Simulation summary

crystal; case; theory; remark; result
gas-phase reaction PH2(nPr) → PH + C3H8; -; ωB97M-V//PBE0-D3(BJ); not checked against measurements; "enthalpy of reaction at 298 K 201.1 kJ/mol; reaction free energy at 298 K and 1 bar 158 kJ/mol; reaction free energy at 500 K and 1 bar 128 kJ/mol; reaction free energy at 700 K and 1 bar 99 kJ/mol"
gas-phase reaction CH3CHNH → CH3CN + H2; -; rev-vdW-DF2//PBE0-D3(BJ); not checked against measurements; enthalpy of reaction at 298 K 38.5 kJ/mol
the gas-phase silylation Ga(CH3)3 + SiH2Cl2 → Ga(SiHCl2)(CH3)2 + CH4; -; r²SCAN-D4//ωB97X-D3(BJ); not checked against measurements; ΔH_rxn at 298 K -33.8 kJ/mol
gas-phase oxidative addition of CH3OH to Ru(CO)4 to form RuH(CH3O)(CO)4; -; CCSD(T)//ωB97X-D3(BJ); the same calculation in ωB97M-V missed its lab check on transition metals' reaction enthalpies; ΔH_rxn at 298 K -39.4 kJ/mol
gas-phase reaction Al(C2H5)2(hfac) → Al(C2H5)(hfac) + C2H5; hfac: hexafluoroacetylacetonate; rev-vdW-DF2//PBE0-D3(BJ); not checked against measurements; enthalpy of reaction at 298 K 227.3 kJ/mol
gas-phase reaction S(NEtMe)2 → S(NHMe)(NEtMe) + C2H4; -; PBE0-D3(BJ); not checked against measurements; "enthalpy of reaction at 298 K 95.1 kJ/mol; ΔS_rxn at 298 K and 1 bar 168 J/(mol K)"
the gas-phase ligand exchange Al(CH3)3 + BH3 → AlH(CH3)2 + BH2CH3; -; PW6B95-D3(BJ)//ωB97X-D3(BJ); not checked against measurements; ΔH_rxn at 298 K -13.9 kJ/mol
gas-phase reaction SiH3OCH(CH2N(CH3)2)(CH3) → Hdmap + SiH2; Hdmap: 1-dimethylamino-2-propanol; ωB97M(2)//PBE0-D3(BJ); not checked against measurements; enthalpy of reaction at 298 K 314.2 kJ/mol
gas-phase reaction IrBr3 + NH3 → IrBr2(NH2) + HBr; -; CCSD(T)//PBE0-D3(BJ); "not checked against measurements; a ground state's spin is unsure; the program warned about an electronic state"; enthalpy of reaction at 298 K -23.1 kJ/mol
gas-phase reaction MoO(NMe2)4 → Mo(O)H(NMe2)3 + MeN=CH2; -; PBE0-D3(BJ); not checked against measurements; "enthalpy of reaction at 298 K 111.9 kJ/mol; ΔS_rxn at 298 K and 1 bar 179 J/(mol K)"
the gas-phase ligand exchange MoOCl3 + BH3 → MoH(O)Cl2 + BH2Cl; -; ωB97M-V//ωB97X-D3(BJ); not checked against measurements; "ΔH_rxn at 298 K -18.0 kJ/mol; Δ_rG(100 °C, 1 bar) -23.1 kJ/mol; Δ_rG(200 °C, 1 bar) -24.8 kJ/mol; Δ_rG(300 °C, 1 bar) -26.6 kJ/mol; Δ_rG(400 °C, 1 bar) -28.4 kJ/mol"
gas-phase reaction Ti(MeCp)Et3 → Ti(MeCp)HEt2 + C2H4; -; r²SCAN-D4//PBE0-D3(BJ); not checked against measurements; enthalpy of reaction at 298 K 122.2 kJ/mol
gas-phase ligand exchange IrCp(CO)2 + AlCl3 → IrCl(CO)2 + AlCpCl2; -; PW6B95-D3(BJ)//ωB97X-D3(BJ); not checked against measurements; ΔH_rxn at 298 K 140.3 kJ/mol
gas-phase reaction Si(nPr)(OMe)3 + HF → SiF(OMe)3 + C3H8; -; CCSD(T)//PBE0-D3(BJ); -; enthalpy of reaction at 298 K -153.0 kJ/mol
gas-phase reaction Al(CH3CH(CH3)O)(CH3)2 + Si(OH)(CH3)(OSiH3)2 → Al(OSi(CH3)(OSiH3)2)(CH3CH(CH3)O)(CH3) + CH4; "second reactant: a molecular model of a silanol beside a methyl; surface modeled: a low-k organosilicate"; ωB97M-V//ωB97X-D3(BJ); "not checked against measurements; the new group bends back onto the metal, which a surface may not allow"; "ΔH_rxn at 298 K -181.9 kJ/mol; Δ_rG(100 °C, 1 bar) -139.4 kJ/mol; Δ_rG(200 °C, 1 bar) -128.7 kJ/mol; Δ_rG(300 °C, 1 bar) -118.0 kJ/mol; Δ_rG(400 °C, 1 bar) -107.3 kJ/mol"
gas-phase protolysis Mo(CH2CHCH2)Cp(CO)2 + HCl → MoCpCl(CO)2 + CH3CHCH2; -; PBE0-D3(BJ)//ωB97X-D3(BJ); the same calculation in ωB97M-V missed its lab check on transition metals' reaction enthalpies; ΔH_rxn at 298 K 26.5 kJ/mol
SiH2I2 + SiH2 → SiH3SiHI2 (insertion, gas phase); -; PBE0-D3(BJ)//ωB97X-D3(BJ); -; ΔH_rxn at 298 K -256.5 kJ/mol
gas-phase reaction ZnCl2 + H2O → ZnCl(OH) + HCl; -; CCSD(T)//PBE0-D3(BJ); not checked against measurements; enthalpy of reaction at 298 K 82.2 kJ/mol
gas-phase reaction Hf(CH3)2Cp2 + HOSiH2OSiH2OH → Hf(OSiH2OSiH2OH)(CH3)Cp2 + CH4; "second reactant: a molecular model of a pair of neighbouring silanols; surface modeled: silica"; ωB97M-V//ωB97X-D3(BJ); not checked against measurements; "ΔH_rxn at 298 K -205.3 kJ/mol; Δ_rG(100 °C, 1 bar) -180.7 kJ/mol; Δ_rG(200 °C, 1 bar) -172.9 kJ/mol; Δ_rG(300 °C, 1 bar) -164.9 kJ/mol; Δ_rG(400 °C, 1 bar) -156.6 kJ/mol"
gas-phase ligand exchange Ir(acac)(CO)2 + SiH3N(CH3)2 → Ir(N(CH3)2)(CO)2 + SiH3OC(CH3)(CHC(CH3)(O)); acac: acetylacetonate; ωB97M-V//ωB97X-D3(BJ); not checked against measurements; "ΔH_rxn at 298 K 133.0 kJ/mol; Δ_rG(100 °C, 1 bar) 128.6 kJ/mol; Δ_rG(200 °C, 1 bar) 127.6 kJ/mol; Δ_rG(300 °C, 1 bar) 126.6 kJ/mol; Δ_rG(400 °C, 1 bar) 125.7 kJ/mol"
gas-phase reaction Ta(NtBu)H(NEt2)2 → Ta(NtBu)(NEt2) + HNEt2; -; PBE0-D3(BJ); not checked against measurements; "enthalpy of reaction at 298 K 335.7 kJ/mol; ΔS_rxn at 298 K and 1 bar 200 J/(mol K)"
gas-phase protolysis Mo(CH2CHCH2)Cp(CO)2 + HCOOH → Mo(CH2CHCH2)(HCOO)(CO)2 + CpH; -; r²SCAN-D4//ωB97X-D3(BJ); the same calculation in ωB97M-V missed its lab check on transition metals' reaction enthalpies; ΔH_rxn at 298 K 93.6 kJ/mol
gas-phase reaction WOBr4 + NH3 → WOBr3(NH2) + HBr; -; ωB97M-V//PBE0-D3(BJ); not checked against measurements; "enthalpy of reaction at 298 K 16.3 kJ/mol; reaction free energy at 298 K and 1 bar 12 kJ/mol; reaction free energy at 500 K and 1 bar 9 kJ/mol; reaction free energy at 700 K and 1 bar 5 kJ/mol"
gas-phase protolysis Pt(MeCp)(CH3)3 + HI → Pt(CH3)3I + MeCpH; MeCpH: 1-methylcyclopentadiene; PW6B95-D3(BJ)//ωB97X-D3(BJ); the same calculation in ωB97M-V missed its lab check on transition metals' reaction enthalpies; ΔH_rxn at 298 K 12.1 kJ/mol
homogeneous gas reaction in which RhCl(CO)2 and AlH3 swap ligands to yield RhH(CO)2 and AlH2Cl; -; r²SCAN-D4//ωB97X-D3(BJ); not checked against measurements; ΔH_rxn at 298 K -71.1 kJ/mol
the gas-phase abstraction SiCl4 + SiH3 → SiCl3 + SiH3Cl; -; CCSD(T)//ωB97X-D3(BJ); -; ΔH_rxn at 298 K 5.0 kJ/mol
the gas-phase reaction Si(CH3)3(N(C(CH3)(NCH3))(CH3)) → HMe-amd + Si(CH2)(CH3)2; HMe-amd: N,N'-dimethylacetamidine; r²SCAN+rVV10//PBE0-D3(BJ); not checked against measurements; enthalpy of reaction at 298 K 263.4 kJ/mol
the gas-phase oxidative addition Rh(C2H4)2(acac) + NH3 → RhH(C2H4)2(acac)(NH2); acac: acetylacetonate; ωB97M-V//ωB97X-D3(BJ); this method missed its lab check on transition metals' reaction enthalpies; "ΔH_rxn at 298 K 106.7 kJ/mol; Δ_rG(100 °C, 1 bar) 157.0 kJ/mol; Δ_rG(200 °C, 1 bar) 170.4 kJ/mol; Δ_rG(300 °C, 1 bar) 183.5 kJ/mol; Δ_rG(400 °C, 1 bar) 196.4 kJ/mol"
gas-phase reaction Al(C2H5)2I → Al(C2H5)2 + I; -; PBE0-D3(BJ); not checked against measurements; "enthalpy of reaction at 298 K 356.8 kJ/mol; ΔS_rxn (298 K, 1 bar) 130 J/(mol K)"
gas-phase reaction AsH2(OEt) → AsH + EtOH; -; ωB97M(2)//PBE0-D3(BJ); not checked against measurements; enthalpy of reaction at 298 K 142.8 kJ/mol
the gas-phase reaction VCl4 + H2O → VCl3(OH) + HCl; -; r²SCAN-D4//PBE0-D3(BJ); not checked against measurements; enthalpy of reaction at 298 K 9.1 kJ/mol
gas-phase reaction cyclo[CH2CH2CH2CH2CH2CH2CHCH] → cyclo[CH2CH2CH2CHCH2CH2CHCH] + H; -; PBE0-D3(BJ); not checked against measurements; "enthalpy of reaction at 298 K 368.4 kJ/mol; ΔS_rxn (298 K, 1 bar) 119 J/(mol K)"